Computed values

Task: estimate the DFT (r2SCAN) result for Mg2Ag3In (Cmmm, #65).
Answer: Drude plasma energy ħΩ_p 6.88 eV, r.m.s. Fermi speed 12.0 ×10⁵ m/s, product of resistivity and mean free path 12.9 ×10⁻¹⁶ Ω m², smallest intraband plasma frequency 6.67 eV, maximum plasma frequency 7.27 eV and ρλ product along the best axis 11.6 ×10⁻¹⁶ Ω m²

Q: What does DFT (r2SCAN) give for La2Co2Ge (C2/c)?
A: The Drude plasma energy ħΩ_p is 1.47 eV, the r.m.s. Fermi speed is 1.69 ×10⁵ m/s, the product of resistivity and mean free path is 41.2 ×10⁻¹⁶ Ω m², the smallest intraband plasma frequency is 1.35 eV, the maximum plasma frequency is 1.62 eV and the ρλ product along the best axis is 34.9 ×10⁻¹⁶ Ω m².